Simulation summary

Formula; Space group; Case; Method; Remark; Result
tetragonal MgPtIn4; I4/mcm; -; vdW-DF2; -; density of electronic states g(E) within roughly 0.4 eV on either side of the Fermi level 0.391 states/eV per atom
NbNiTe5; Cmcm; sheet, 1 layer; r²SCAN+D3(BJ); -; energy of cleavage 0.44 J m-2
CaGeO3 wollastonite; P-1; -; HSE06; -; "calculated largest gap near EF 5.433 eV; calculated energy gap between occupied and unoccupied states 5.433 eV"
tetragonal Li2AuSn2(001); I41/amd; 4.9 Å thick layer; r2SCAN; -; work function φ 3.40 eV
monoclinic VCrCl4I2; C2/m; -; r2SCAN; "not the ground state; doubtful: it includes the strain energy of another functional's geometry"; formation enthalpy -1.29 eV/atom
Ba3Al5; P63/mmc; neutral Al vacancy (10-fold site), 32-atom cell; r2SCAN; -; "avg. 1NN radial relaxation around the defect (+ outward, − inward) -0.054 Å; largest displacement of a host atom 0.354 Å"
BaIrGaO6; P312; (11-20) surface, 10.4 Å film; TM; -; E_vac − E_CBM 5.54 eV
Mg4STe3; Pmm2; neutral Te vacancy (site 1 of 2), 32-atom cell, from the pure elements; r²SCAN+D3(BJ)-ATM+SOC; doubtful: it includes the strain energy of another functional's geometry; formation energy E_f 4.04 eV